Calculated properties

Formula, System, Method, Remark, Transition-state energy relative to the gas-phase reactant [eV]
reaction HCOOH* → HCO* + OH* on Ru(0001) precovered with 3.1 Me-amd per nm², "1.59 nm² cell, Me-amd: N,N'-dimethylacetamidinate", RPBE//rev-vdW-DF2, any barrier to entering the layer is left out, 1.70